| Formula | System | Theory | Mean length of the W-W bonds anchoring it to the surface, before the kick [angstrom] | Initial length of the W–H bond to the surface [angstrom] | Bader effective charge of the struck tungsten atom before momentum transfer [e] | Average Bader charge on the bonded H neighbours prior to recoil [e] | Average Bader charge on the bonded W neighbours prior to recoil [e] |
|---|---|---|---|---|---|---|---|
| initially bare W(110), then modified (added H: 3.5 per nm²) | recoil ejection of W from the surface, kick along the outward normal to the W atom, which has 10 W-W and 1 W-H bonds to the surface and lies 1.06 Å below the highest atom, 0.85 nm² cell at 0 K | DFT (r2SCAN) | 2.89 | 2.04 | 0.07 | -0.45 | 0.05 |